bixbyite In2O3 in Ia-3, interstitial Pd
functional: G0W0 from r2SCAN + r2SCAN relaxation energies
remark: a lower state may be missing; less sure for a partly filled d or f shell; an unsure finite-size correction; the host's gap may be too narrow; not converged with the cell's size; not checked against measurements
(+4/+3) transition level above the valence band: 0.54 eV

indium gallium zinc oxide (InGaZnO4) in P2/m, Sn–Li defect pair (Sn_In–Li_Zn), cation-ordered structure, lowest-energy configuration for each charge state
functional: DD-r2SCAN
remark: the pair may not be bound; not checked against measurements
(+1/0) donor level above the valence band: 0.80 eV
pressure coefficient of ε(+1/0) − EV: -22 meV/GPa
pressure coefficient of EC − ε(+1/0): 45 meV/GPa

Ga on Ge's site in free-standing monolayer GeS (puckered)
functional: dielectric-dependent range-separated hybrid r2SCAN
remark: such values missed their lab check
(+1/0) donor level above the valence band: 1.17 eV
(+1/0) donor level below the conduction band: 2.29 eV
(+1/0) charge transition level relative to the vacuum level: -4.98 eV
(0/-1) acceptor level above the valence band: 1.98 eV
(0/-1) acceptor level below the conduction band: 1.48 eV
(0/-1) charge transition level relative to the vacuum level: -4.16 eV

anatase O2Ti, N–Mg defect pair (N_O–Mg_Ti), most stable geometry for each charge state
functional: DD-r2SCAN
remark: the pair may not be bound; not checked against measurements
(0/-3) transition level above the valence band: 2.53 eV
pressure coefficient of ε(0/-3) − EV: -11 meV/GPa
pressure coefficient of EC − ε(0/-3): 10 meV/GPa

m-HfO2, interstitial Cu (Cu_i), total spin moment of 0 μB in the +1 charge state and 1 μB in the 0 charge state
functional: DD-r2SCAN
remark: one charge is never the lowest (negative U)
(+1/0) donor level above the valence band: 5.53 eV
(+1/0) donor level below the conduction band: 1.05 eV

cadmoselite (CdSe), Gd on the Cd site (Gd_Cd)
functional: DD-RSH-CAM + a hydrogenic model with r2SCAN's band mass
remark: spin-orbit coupling matters here, and is left out; this method missed its lab check; 4f levels left out
(+1/0) donor level above the valence band: 2.09 eV
(+1/0) donor level below the conduction band: 0.02 eV

alpha-quartz O2Si, Sc on the Si site (Sc_Si)
functional: DD-RSH-CAM
remark: not converged with the cell's size; less sure for a partly filled d or f shell; the carriers may be the host's own; a charge may not be stable; the host's gap may be too wide; this method missed its lab check
(+3/+2) triple donor level above the valence band: 1.89 eV
(+3/+2) triple donor level below the conduction band: 9.04 eV

free-standing puckered SnS ML with Zn at one Sn site
functional: dielectric-dependent range-separated hybrid r2SCAN
remark: the defect holds the carrier little better than the perfect sheet does; such values missed their lab check
(0/-2) transition level above the valence band: 2.63 eV
(0/-2) transition level below the conduction band: 0.45 eV
(0/-2) charge transition level relative to the vacuum level: -3.04 eV

an adatom of Ti on free-standing monolayer arsenene (buckled honeycomb)
functional: r2SCAN+rVV10+SOC
remark: such values missed their lab check
(0/-1) acceptor level above the valence band: 1.69 eV
(0/-1) acceptor level below the conduction band: 0.10 eV
(0/-1) charge transition level relative to the vacuum level: -3.85 eV

C_S in free-standing monolayer GaS
functional: HSE
remark: the defect holds the carrier little better than the perfect sheet does; such values missed their lab check
(+2/+1) double donor level above the valence band: -0.15 eV
(+2/+1) double donor level below the conduction band: 3.39 eV
(+2/+1) charge transition level relative to the vacuum level: -6.93 eV
(-1/-2) double acceptor level above the valence band: 3.75 eV
(-1/-2) double acceptor level below the conduction band: -0.51 eV
(-1/-2) charge transition level relative to the vacuum level: -3.03 eV

substitutional Au on the S site in freestanding 2H-WS2 monolayer
functional: dielectric-dependent range-separated hybrid r2SCAN
remark: such values missed their lab check
(+1/0) donor level above the valence band: 1.31 eV
(+1/0) donor level below the conduction band: 1.62 eV
(+1/0) charge transition level relative to the vacuum level: -5.13 eV
(0/-1) acceptor level above the valence band: 2.37 eV
(0/-1) acceptor level below the conduction band: 0.56 eV
(0/-1) charge transition level relative to the vacuum level: -4.06 eV

O2 on Se's site in free-standing monolayer PdSe2 (pentagonal)
functional: r2SCAN+rVV10
remark: such values missed their lab check
(0/-1) acceptor level above the valence band: 1.79 eV
(0/-1) acceptor level below the conduction band: -0.18 eV
(0/-1) charge transition level relative to the vacuum level: -3.83 eV